First-principles data

Calculations on a Bi_In center in cubic indium(III) oxide (C2-symmetric In site, charge +2, no free-carrier scattering, 1e20 defects/cm³) with r²SCAN + T-matrix and Boltzmann transport (remark: this method missed its lab check on dopants that give free carriers; the defect's scattering is probably a little low) yield a phonon thermal conductivity at 300 K with mean free paths limited to 20 nm by boundary scattering of 3.54 W/m·K, a phonon thermal conductivity at 300 K with mean free paths limited to 100 nm by boundary scattering of 5.84 W/m·K and a phonon thermal conductivity at 300 K with mean free paths limited to 1000 nm by boundary scattering of 9.79 W/m·K.
Calculations on a N_O center in α-gallium(III) oxide (space group No. 167) (charge +5, N relaxed off the site, like an interstitial beside a vacancy, no free-carrier scattering, 1e20 defects/cm³, averaged over directions) with HSE06 (partly with r²SCAN force constants) + T-matrix and Boltzmann transport (remark: the same calculation in r2SCAN missed its lab check on dopants that give free carriers) yield a κ_lat at 300 K with the defects modeled as pure mass disorder of 14.7 W/m·K.
With PBEsol (partly with r²SCAN force constants) + T-matrix and Boltzmann transport, we obtain for a Pb_Zn center in zinc(II) oxide (neutral, 1e20 defects/cm³, averaged over directions) (remark: the same calculation in r2SCAN missed its lab check) a κ_lat at 300 K with the defects modeled as pure mass disorder of 28.8 W/m·K and a LTC at 300 K with the defect modelled solely by changes in interatomic force constants of 28.9 W/m·K.
Calculations on a W_Ga center in gallium antimonide (charge +1, 2 unpaired electrons, no free-carrier scattering, 1e20 defects/cm³) with PBEsol (partly with r²SCAN force constants) + T-matrix and Boltzmann transport (remark: the same calculation in r2SCAN missed its lab check on dopants that give free carriers; the defect's scattering is probably a little low; leaves out scattering by the defect's spin or reorientation; the host's gap nearly or wholly closes in this functional) yield a phonon thermal conductivity at 300 K with mean free paths limited to 20 nm by boundary scattering of 3.07 W/m·K, a phonon thermal conductivity at 300 K with mean free paths limited to 100 nm by boundary scattering of 5.60 W/m·K and a phonon thermal conductivity at 300 K with mean free paths limited to 1000 nm by boundary scattering of 9.46 W/m·K.
With HSE06 (partly with r²SCAN force constants) + T-matrix and Boltzmann transport, we obtain for a Fe_i center in cubic diamond (carbon) (charge +2, no free-carrier scattering) (remark: the same calculation in r2SCAN missed its lab check on dopants that give free carriers; from a small supercell, whose images affect the defect strongly) a 300 K lattice thermal conductivity at a defect density of 1E17 cm-3 of 2560 W/m·K, a κph (T = 300 K, n_def = 1 × 10¹⁸ cm⁻³) of 2270 W/m·K, a lattice thermal conductivity (LTC) with 1 × 10^19 defects/cm^3 at T = 300 K of 1240 W/m·K and a κ_latt(300 K) at a defect concentration of 1×10²⁰ cm⁻³ of 327 W/m·K.
Calculations on Cr on Ga's site in zinc-blende GaP (space group F-43m) (charge -1, 4 unpaired electrons, no free-carrier scattering, 1e20 defects/cm³) with r²SCAN + T-matrix and Boltzmann transport (remark: this method missed its lab check on dopants that give free carriers; the defect's scattering is probably a little low; leaves out scattering by the defect's spin or reorientation; rough, as its electronic state depends on the k-points) yield a phonon thermal conductivity at 300 K with mean free paths limited to 20 nm by boundary scattering of 6.02 W/m·K, a phonon thermal conductivity at 300 K with mean free paths limited to 100 nm by boundary scattering of 11.4 W/m·K and a phonon thermal conductivity at 300 K with mean free paths limited to 1000 nm by boundary scattering of 16.2 W/m·K.
Calculations on an Er_Si center in 4H-silicon carbide (space group No. 186) (4H polytype, quasi-cubic (k) Si site, charge +1, 2 unpaired electrons, no free-carrier scattering, 1e20 defects/cm³, averaged over directions) with r²SCAN + T-matrix and Boltzmann transport (remark: this method missed its lab check on dopants that give free carriers; the defect's scattering is probably a little low; leaves out scattering by the defect's spin or reorientation; rough, as its electronic state depends on the k-points; sensitive to a small gap between the defect's levels) yield a LTC at 300 K with the defect modelled solely by changes in interatomic force constants of 174 W/m·K.
With HSE06 (partly with r²SCAN force constants) + T-matrix and Boltzmann transport, we obtain for an Au_i center in zinc-blende GeSi (ordered model, charge +1, no free-carrier scattering) (remark: the same calculation in r2SCAN missed its lab check on dopants that give free carriers; may not be converged in the phonon mesh; rough, as it's largely extrapolated to long waves; the real, disordered material conducts heat much less well; rough, as an atom is too loosely held to be harmonic) a lattice part of the thermal conductivity at 300 K with 1 × 10²¹ defects per cm³ of 8.64 W/m·K.
With r²SCAN + T-matrix and Boltzmann transport, we obtain for a Ni_In center in indium(III) phosphide (charge -1, 2 unpaired electrons, no free-carrier scattering, 1e20 defects/cm³) (remark: this method missed its lab check on dopants that give free carriers; the defect's scattering is probably a little low; leaves out scattering by the defect's spin or reorientation) a phonon thermal conductivity at 300 K with mean free paths limited to 20 nm by boundary scattering of 3.47 W/m·K, a phonon thermal conductivity at 300 K with mean free paths limited to 100 nm by boundary scattering of 6.64 W/m·K and a phonon thermal conductivity at 300 K with mean free paths limited to 1000 nm by boundary scattering of 10.6 W/m·K.
With HSE06 (partly with r²SCAN force constants) + T-matrix and Boltzmann transport, we obtain for a Cu_i center in baddeleyite-type hafnia (charge +1, no free-carrier scattering, 1e20 defects/cm³, axes a < b < c) (remark: the same calculation in r2SCAN missed its lab check on dopants that give free carriers; the defect's scattering is probably a little low; the host's anharmonic force constants fit less well than usual; rough, as an atom is too loosely held to be harmonic) a lattice thermal conductivity κ_lat in the [100] direction at 300 K of 11.6 W/m·K, a phonon thermal conductivity in the b direction at 300 K of 12.2 W/m·K and a κph (⊥ ab, T = 300 K) of 9.80 W/m·K.
Calculations on a Pb_Si center in beta-silicon nitride (neutral, 1e20 defects/cm³) with r²SCAN + T-matrix and Boltzmann transport (remark: this method missed its lab check; this method makes the pure crystal's conductivity far too high) yield a lattice thermal conductivity perpendicular to the c axis at 300 K of 40.4 W/m·K and a c-axis lattice thermal conductivity κL at 300 K of 78.4 W/m·K.
With r²SCAN + T-matrix and Boltzmann transport, we obtain for interstitial Mg in wurtzite AlN (space group P63mc) (neutral, averaged over directions) (remark: this method missed its lab check) a 300 K lattice thermal conductivity at a defect density of 1E17 cm-3 of 343 W/m·K, a κph (T = 300 K, n_def = 1 × 10¹⁸ cm⁻³) of 331 W/m·K, a lattice thermal conductivity (LTC) with 1 × 10^19 defects/cm^3 at T = 300 K of 259 W/m·K, a κ_latt(300 K) at a defect concentration of 1×10²⁰ cm⁻³ of 123 W/m·K and a lattice part of the thermal conductivity at 300 K with 1 × 10²¹ defects per cm³ of 43.7 W/m·K.